Simulation summary

DFT (LDA) gives ordered TaPtS0.5Se3.5 (Pm) a DOS near EF (about ±0.4 eV) of 0.368 states/eV per atom. DFT-PBEsol predicts that Nb8CN7 (C2/m) (+1% uniaxial strain along [100], other dimensions held) has a DOS near EF (about ±0.4 eV) of 0.275 states/eV per atom, an elastic strain energy of 1.803 meV per atom and a uniaxial tensile stress (negative in compression) of 5.954 GPa. DFT (LDA) gives ordered Ta0.5Nb0.5C (P-6) (on the lattice of TaNbN2) a DOS near EF (about ±0.4 eV) of 0.569 states/eV per atom. LDA (VWN) gives PtNi3Si4 (Pmc21) a DOS near EF (about ±0.4 eV) of 0.277 states/eV per atom. AM05 gives W3O8 (Cmmm) (+1.5% biaxial strain in the (001) plane, other dimensions held) (remark: doubtful) a DOS near EF (about ±0.4 eV) of 0.326 states/eV per atom. DFT-PBE gives Hf5Ge3 (P63/mcm) a DOS near EF (about ±0.4 eV) of 0.518 states/eV per atom. rev-vdW-DF2 predicts that Si7C4Ge3 (R3m) (at 0.5 GPa) has a DOS near EF (about ±0.4 eV) of 0.252 states/eV per atom. DFT (LDA) predicts that iron (Fe) (I4/mmm) (+1.6% uniaxial strain along [100], other dimensions held) has a DOS near EF (about ±0.4 eV) of 1.340 states/eV per atom, a largest on-site spin moment of 1.451 Bohr magnetons, an elastic strain energy of 5.388 meV per atom and a uniaxial tensile stress (negative in compression) of 9.421 GPa. In experiments on unstrained Fe (γ (fcc), Fm-3m), the ordered moment is 0.7 μB (for Fe, approximate, metastable γ-Fe at low temperature). DFT-PBEsol gives TaVCN (P-6) (on the lattice of TaNbCN) a DOS near EF (about ±0.4 eV) of 0.444 states/eV per atom. GFN1-xTB (tight binding) gives NbWMo2Se8 (Imm2) a DOS near EF (about ±0.4 eV) of 0.304 states/eV per atom. DFT-PBE gives FeCo2Pt (Cm) (+1.5% uniaxial strain along [001], other dimensions held) a DOS near EF (about ±0.4 eV) of 1.106 states/eV per atom, a spin polarization near the Fermi level of -59.43 %, a largest on-site spin moment of 2.836 Bohr magnetons, an elastic strain energy of 2.940 meV per atom and a uniaxial tensile stress (negative in compression) of 5.118 GPa. DFT-PBEsol gives Li2Ni3SbO8 (R-3m) (+4.5% biaxial strain in the (0001) plane) a DOS near EF (about ±0.4 eV) of 0.412 states/eV per atom, a spin polarization near the Fermi level of 86.57 %, a largest on-site spin moment of 0.737 Bohr magnetons, an elastic strain energy of 25.90 meV per atom and a mean biaxial stress (tension positive) of 9.070 GPa.